DFT results

When NbVW (Imma) is calculated with HSE06, the bulk modulus is 241 GPa.
When CdZn3Mg2Se4Te2 (P1) is calculated with r2SCAN, the bulk modulus is 52 GPa.
We ran PBEsol on Hg3Cd4MgTe8 (P3m1) and found that its bulk modulus is 40 GPa.
We ran PBEsol on ZnAu3Sc2Mg2 (P-4m2) and found that its bulk modulus is 99 GPa.
We ran HSE06 on CrTi2 (Cmcm) (remark: doubtful: the cell is unstable against strain in DFT) and found that its bulk modulus is 143 GPa.
When Au3RbTe2 (P-3m1) is calculated with PET-MAD-S 1.6+D3(BJ) (machine-learned potential), the bulk modulus is 17 GPa.
We ran PET-OMat-S (machine-learned potential) on Ag3Mg5 (Cmmm) and found that its bulk modulus is 52 GPa.
When GaPd6Nb (P4/mmm) is calculated with PBEsol, the bulk modulus is 205 GPa.